{"formula": "vapor-phase protolysis Si(CH₃)₃(N(CH₃)₂) + PH₃ -> CH₃Si(CH₃)₂PH₂ + HN(CH₃)₂", "xc": "PBE0-D3(BJ)//ωB97X-D3(BJ)", "remark": "the same calculation in ωB97M-V missed its lab check on activation energies", "Δ‡H at 298 K (singlet PES, referenced to separated reactants) [kJ mol⁻¹]": 128.5}
{"formula": "Al₂O₃/GaN(0001) stack", "case": "added F atom (bonded to 2 Ga at 1.90 to 1.95 Å with an angle of 142°; 0.4 Å into the GaN from the interface at the Ga face (0001) of GaN) at an N vacancy with added F (charge 0; 0.4 Å into the GaN from the interface at the Ga face (0001) of GaN) in a stack", "xc": "HSE06", "remark": "one small model of the interface; the glass has partly ordered", "ground-state F partial charge from intrinsic atomic orbitals [e]": -0.45}
{"formula": "Al7BN8", "sg": "Cm", "case": "Pt on B's site, an ordered alloy, in the growth that favours it most, with chemical potentials relative to the elements of -0.25 eV for Pt and -1.72 eV for B", "xc": "r2SCAN with HSE06 band edges", "remark": "the host itself is unstable; the chemical potentials are unsure; not converged with the cell's size; not checked against measurements", "formation energy at the VBM for charge state +2 [eV]": 0.84, "formation energy at the VBM for charge state +1 [eV]": 1.44, "formation energy at the VBM for charge state 0 [eV]": 3.04, "formation energy at the VBM for charge state -1 [eV]": 5.51, "formation energy at the VBM for charge state -2 [eV]": 8.72, "formation energy at the VBM for charge state -3 [eV]": 12.72}
{"formula": "YAl₃N₄", "sg": "Cm", "case": "Ag atom occupying an Al lattice site, ordered-alloy cell, site 2a, N coordination number 4, mean interatomic distance to these N atoms 1.96 Å", "xc": "HSE06", "zero-phonon transition energy for electron capture by the q = -1 defect [eV]": 2.39, "dFC (electron capture, initial charge state -1) [eV]": 0.55, "mean phonon energy ħω for electron capture at q = -1 [meV]": 67, "Huang–Rhys factor (lower bound) for electron capture in the -1 charge state": 8.2, "configuration-coordinate crossing-point barrier for electron capture by the -1 charge state [eV]": 1.54, "luminescence band maximum for radiative capture of an electron by the defect with charge -1 [eV]": 1.84}
{"formula": "TaB₂", "sg": "P6/mmm", "case": "Ca atom occupying a Ta lattice site", "xc": "r2SCAN", "remark": "not checked against measurements; the ideal crystal is unstable in this method", "Ca impurity formation energy, referenced to bulk Ca and bulk Ta [eV]": 0.29}
{"formula": "wurtzite GaN", "case": "complex formed by a Sc atom occupying a Ga lattice site and interstitial N, charge +1, spin 1, about Cs symmetry, nucleus: Sc with 6 N at 2.03 to 2.64 Å, part of the defect, 2.12 Å from the atom with the most spin", "xc": "r2SCAN on HSE06 geometries", "remark": "transition-metal guests' couplings missed their lab check", "⁴⁵Sc isotropic hfc constant [MHz]": 23.2, "(A∥ − a_iso)/2 for the ⁴⁵Sc nucleus [MHz]": 3.02}
{"formula": "amorphous Zn₂SiO₄ network", "case": "reaction Zn-O + HCl → Zn-Cl + H-O of one molecule with one Zn-O bond, at one representative 2 Å Zn–O bond, attacked Zn coordinated by 5 O, leaving O by 4 Zn at 87°, 119° and 126° to that bond", "xc": "r2SCAN+rVV10", "remark": "this method missed its lab check on reaction energies; a learned potential made the glass; other bonds change too; the search is unsure in glasses with a metal; the molecule falls apart with no barrier; includes a lasting rearrangement of the glass", "ΔE_rxn (vs. free molecule + empty glass, negative = favourable) [eV]": 0.31}
{"formula": "gas-phase protolytic release of MeCpH from (MeCp)Rh(chd) by CH₃OH, leaving Rh(CH₃O)(chd)", "case": "MeCpH: 1-methylcyclopentadiene, chd: 1,3-cyclohexadiene", "xc": "ωB97X-D3(BJ)", "distance between the newly bonded Rh and O atoms in the first product [Å]": 1.89, "Mayer's bond order for the new rhodium-oxygen bond in the first-listed product": 0.70, "q_Hirshfeld(Rh) in product 1 [e]": 0.37, "r(H–C) for the bond formed in the second product [Å]": 1.11, "H–C Mayer bond order in the second product (new bond)": 0.92}
{"formula": "dissociation of adsorbed Si₃H₈ into SiH₃SiHSiH₃* and H* on the Ru/Si-terminated (110) surface of CsCl-type RuSi at an O precoverage of 12.3 nm⁻²", "case": "A = 0.97 nm²", "xc": "harmonic transition-state theory on rev-vdW-DF2", "remark": "this method missed its lab check on clean surfaces' barriers; the surface itself rearranges; the layer rearranges into a lower form than its reference; an adsorbed state may be short-lived; it may split as it lands; the layer has a lower arrangement that the search missed; the barrier may be too high, as the path starts above the reactants' lowest state; counts from the reactant's rearranged layer; the top may be too high, as its layer is in a higher form than the reactant's; the search may have missed a lower arrangement of the layer; may include a further rebuilding of the surface; a lower path, on which other bonds change too, may exist", "log10(kf/s⁻¹) at 200 °C": 4.3, "log10(kf/s⁻¹) at 300 °C": 5.6, "log10(kf/s⁻¹) at 400 °C": 6.5}
{"formula": "non-crystalline Ga-Zn oxide of metal composition Ga:Zn = 2:1", "case": "O atom (bonded to 2 Ga and 2 Zn at 1.91 to 2.10 Å), quenched, defect-free, sample ID 7", "xc": "HSE06 on r2SCAN geometries", "remark": "such values missed their lab check; a learned potential made the glass", "electric quadrupole coupling constant C_Q of the O-17 nucleus [MHz]": 3.26}
{"formula": "bare TiN (100) substrate", "case": "Si atom (bonded to C and 3 Cl, and to N of the surface) of intact adsorbed SiMeCl3, θ = 0.86 nm⁻²", "xc": "r2SCAN on r2SCAN+rVV10 geometries", "remark": "at best metastable, as a reacted form is lower", "ground-state q_Bader(Si) [e]": 2.79, "Si Bader charge (core-hole state, incl. hole charge) [e]": 1.87, "adsorbate's uptake of Bader electrons in response to core ionisation (overstates the charge transfer)": 1.04}
{"formula": "rhombohedral LaAlO₃", "case": "Sr atom occupying a La lattice site, spin state with total moment 1 μB for defect charge 0 and 0 μB for defect charge -1", "xc": "HSE06", "remark": "such values missed their lab check", "effective phonon energy ħΩ in charge state 0, along the 0/-1 configuration coordinate [meV]": 23, "relaxation energy in charge state -1, from the equilibrium geometry of charge state 0 [eV]": 0.96, "dimensionless Huang–Rhys coupling constant S for the defect relaxing in charge state -1 from its charge 0 geometry": 25, "effective phonon energy ħΩ in charge state -1, along the 0/-1 configuration coordinate [meV]": 30, "PL band width W(0 K) for electron capture by the 0 state [eV]": 0.53}
{"formula": "gaseous GaMe3(py)", "case": "name: trimethyl(pyridine)gallium", "xc": "binary-encounter-Bethe (BEB) theory on G0W0 levels//ωB97X-D3(BJ)", "remark": "not checked against measurements", "electron-impact total ionization cross section (TICS) at 70 eV [Å²]": 26.8, "electron-impact total ionization cross section (TICS) at 100 eV [Å²]": 26.0, "electron-impact total ionization cross section (TICS) at 200 eV [Å²]": 20.7, "electron-impact total ionization cross section (TICS) at 500 eV [Å²]": 12.4, "electron-impact total ionization cross section (TICS) at 1000 eV [Å²]": 7.60}
{"formula": "NiAl bicrystal (CsCl structure type) with Ni atoms replaced by Co at its Σ9 (221)[11̄0] symmetric tilt boundary", "case": "solute coverage 4.06 atoms/nm²", "xc": "LDA + Landauer transport", "remark": "the same calculation in r2SCAN missed its lab check on pure metals' clean boundaries; a lower structure may exist; the solute hardly binds there; the solute's site lies off the boundary plane; what a magnetic solute adds depends strongly on the functional; the functionals differ on the solute's moment; may not be converged; its magnetic state is unsure", "increase in resistance-area product over the clean boundary [fΩ m²]": 0.010, "specific resistance [fΩ m²]": 1.05, "⟨R⟩, average electron reflection probability [%]": 52.8, "areal Landauer conductance [×10¹⁵ S/m²]": 0.5036}
{"formula": "amorphous In-Ga-Zn-O (In:Ga:Zn = 3:1:1)", "case": "In atom (with a share of the trapped electrons; neighbours O at 2.09, 2.10 and 2.11 Å; nearest metal In at 2.74 Å; 2.12 Å from the defect) at an O vacancy (charge 0; the missing O was bonded to 3 In and 1 Zn; nearest metals In at 1.8 Å, In at 2.1 Å, Zn at 2.4 Å, In at 2.4 Å and Ga at 2.9 Å)", "xc": "r2SCAN", "remark": "not checked against measurements; a learned potential made the glass; with the core hole its sign may differ", "initial-state In 1s core-level binding energy shift relative to the In average in the defect-free film [eV]": 0.52, "In 1s binding energy shift in the initial-state approximation, relative to the same atom without the defect [eV]": 0.30}
{"formula": "ZrCl₄ adsorbed on bare Ge(111), with adatoms and rest atoms (2×2)", "case": "molecularly adsorbed at 0.60 per nm²", "xc": "HSE06-D3//r2SCAN+rVV10", "remark": "the same calculation in r2SCAN+rVV10 missed its lab check", "adsorption energy, defined as E(adsorbate/surface) − E(surface) − E(free adsorbate) [eV]": -1.29}
{"formula": "an O vacancy near the interface of monoclinic ZrO2(001) on amorphous SiO2", "case": "5.9 Å into the monoclinic ZrO2 from interface 2, at a site bonded to 3 Zr", "xc": "HSE06", "remark": "one site in one model; this method missed its lab check", "VBM-referenced vertical level of monoclinic ZrO₂, charge +1 to 0 [eV]": 5.07, "relaxation energy after the vertical transition from charge +1 to 0 [eV]": 0.90, "VBM-referenced vertical level of monoclinic ZrO₂, charge 0 to +1 [eV]": 3.14, "relaxation energy after the vertical transition from charge 0 to +1 [eV]": 1.02, "mass-weighted atomic displacement on charge capture or emission, ΔQ (+1/0) [amu^½ Å]": 2.7}
{"formula": "Al(C₂H₅)₃ on CH₃CH(CH₃)O-covered, Al-terminated Al₃Ti(110) (CH₃CH(CH₃)O coverage 2.9 nm⁻²)", "case": "A = 1.4 nm²", "xc": "rev-vdW-DF2", "remark": "this method missed its lab check on clean surfaces; an adsorbed state may be short-lived", "energy of adsorption (negative = exothermic) [eV]": -1.01}
{"formula": "C", "sg": "Fd3̄m", "case": "Se substitutional, charge -1, spin 1/2, about Cs symmetry, nucleus: C with 4 C at 1.52 to 1.56 Å, 2.56 Å from the atom with the most spin", "xc": "r2SCAN on HSE06 geometries", "remark": "this charge is never the stable one; probably depends on the cell's size", "integrated spin magnetization in the atom's Voronoi volume [electrons]": 0.013}
{"formula": "F at the Σ5 (210)[001] symmetric tilt grain boundary in bcc Mo", "case": "one solute atom per 0.89 nm²", "xc": "r2SCAN", "remark": "not checked against measurements", "free-surface segregation energy, ΔE_seg^FS, relative to substitutional solute in bulk Mo, with the solute where cleavage leaves it (negative = segregation favored) [eV]": -5.79}
{"formula": "single Hf adatom at a close-packed step of fcc Co(100)", "xc": "RPBE", "remark": "the same calculation in r2SCAN+rVV10 missed its lab check on metal adatoms; the adatom is metastable, as it's lower once it enters or rearranges the surface", "adsorption energy at the step foot, relative to the free atom (negative = bound) [eV]": -6.308}
{"formula": "thermal ALD of Mo5Si3 on Si-terminated Mo5Si3(110) from MoF5, then Si2Cl6, then H2", "case": "doses: 10 Pa for 2 s then 100 Pa for 10 s then 100 Pa for 10 s, with 5 s purges", "xc": "a mean-field microkinetic model on r2SCAN+rVV10//rev-vdW-DF2 (worse than guessing on published processes)", "remark": "this model missed its lab check; growth from the precursor alone may be false; saturation is unsure, as dense layers rebuild the surface; no growth of Mo5Si3; that may be false, as this functional puts deposition too far uphill; the outcome rests on a by-product's vapour pressure, which is very unsure", "net Mo deposition per ALD cycle at 200 °C [atoms/nm²]": 0.13, "net Si deposition per ALD cycle at 200 °C [atoms/nm²]": 0.00}
{"formula": "a rearranged form of hydroxylated tetragonal SrTiO3(001), SrO-ended, with OH that bridge two Sr and lattice OH, after adsorbing 0.8 HCl per nm²", "case": "1.21 nm² cell", "xc": "r2SCAN+rVV10", "remark": "a rebuilt layer, which a real surface needn't reach", "broken back-bond count per simulation cell": 1}
{"formula": "3C-SiC", "case": "complex formed by a B atom occupying a C lattice site and a H interstitial defect, 3C polytype, defect charge 0, C_2v-symmetric configuration", "xc": "r2SCAN", "B-H bond distance at the defect site [Å]": 1.184, "net integrated spin magnetization [μB]": 0}
{"formula": "reaction Hf(Cp)* + H* → Hf* + CpH* on Hf/N-terminated HfN(100)", "xc": "harmonic transition-state theory on RPBE//rev-vdW-DF2", "remark": "only an estimate, as no saddle converged", "log10(k_rev/s⁻¹) at 300 °C, per site at unit coverages": 9.4}
{"formula": "amorphous In-Ga-Zn-O (In:Ga:Zn = 3:2:1)", "case": "Ga atom (bonded to 5 O; 3.45 Å from the defect) at an O vacancy holding two H (charge +2; as one H on metal and a hydroxyl; the missing O was bonded to 3 In and 1 Ga; nearest metals In at 2.1 Å, In at 2.2 Å, Ga at 2.4 Å, In at 2.4 Å and Ga at 3.7 Å)", "xc": "r2SCAN", "remark": "such values missed their lab check; a learned potential made the glass", "⁷¹Ga C_Q [MHz]": -29.9, "quadrupolar asymmetry parameter ηQ": 0.28}
{"formula": "aqueous oxidation of the SiF₂-Si back bond at an edge site of an H-capped Si10 cluster modelling silicon (100), by H₂O₂ with HF", "case": "3 extra explicit H2O, preassociated etchant at 1 mol/L, multistep oxidation", "xc": "PBE0-D3(BJ)/SMD//B3LYP-D4", "remark": "this method missed its lab check", "Gibbs free energy of the reactant complex relative to the separated reactants at 25 °C [kJ mol⁻¹]": 36.0, "relative Gibbs energy of the intermediate adduct (25 °C, separated reactants taken as zero) [kJ mol⁻¹]": 44.2, "Gibbs free energy change from the separate reactants to transition state 2 (Si–O bond formation, Si–Si and O–O bond rupture, H transfer) at 25 °C [kJ mol⁻¹]": 48.2, "product-complex free energy at 25 °C, referenced to the free reactants [kJ mol⁻¹]": -484.3}
{"formula": "homogeneous gas-phase protolytic reaction between Pt(CH₂CHCH₂)₂ and HI producing Pt(CH₂CHCH₂)I and CH₃CHCH₂", "xc": "ωB97M-V//ωB97X-D3(BJ)", "remark": "this method missed its lab check on transition metals' reaction enthalpies", "298 K reaction enthalpy [kJ mol⁻¹]": -49.7, "ΔG_rxn (100 °C, 1 bar) [kJ mol⁻¹]": -69.1, "ΔG_rxn (200 °C, 1 bar) [kJ mol⁻¹]": -73.6, "ΔG_rxn (300 °C, 1 bar) [kJ mol⁻¹]": -77.7, "ΔG_rxn (400 °C, 1 bar) [kJ mol⁻¹]": -81.5}
{"formula": "gas-phase ion-pair formation e⁻ + As(OH)(OiPr)2 → As(OiPr)2⁺ + OH⁻ + e⁻", "xc": "ωB97M-V//ωB97X-D3(BJ)", "remark": "not checked against measurements", "thermochemical threshold Eth(0 K) [eV]": 8.76}
{"formula": "a-Si₂N₂O terminated by NH₂ (1.7 nm⁻²), OH (3.4 nm⁻²) and NH (3.4 nm⁻²)", "case": "C atom (bonded to 3 H and C) of intact adsorbed butanal, θ = 0.85 nm⁻²", "xc": "HSE06 ΔSCF on r2SCAN+rVV10 geometries", "remark": "not checked against measurements; one small patch, and a learned potential made the glass; the surface is metastable, as it has a lower form", "core-level C 1s binding-energy shift (relative to C bonded to 3 H and C in gaseous butanal) [eV]": -0.85}
{"formula": "reaction NiCp(NO)* → Ni(Cp)* + NO* on Si-terminated NiSi2(111) precovered with 7.8 H per nm²", "case": "A = 1.15 nm²", "xc": "RPBE//rev-vdW-DF2", "remark": "the layer rearranges into a higher form than its reference, and a lower one may exist; it binds differently on the clean surface", "coverage-induced shift of the transition-state energy from its clean-surface value, both relative to the gas phase [eV]": 1.36}
{"formula": "the gas-phase oxidative addition Pt(CH3)2 + GeH4 → PtH(GeH3)(CH3)2", "xc": "ωB97X-D3(BJ)", "Hirshfeld atomic charge on platinum in reactant 1 [e]": 0.17, "r(Ge-H) for the reacting bond of reactant 2 [Å]": 1.53, "Mayer bond order of the reacting Ge-H bond in the second reactant": 0.96, "q(Ge) (Hirshfeld, second reactant) [e]": 0.24}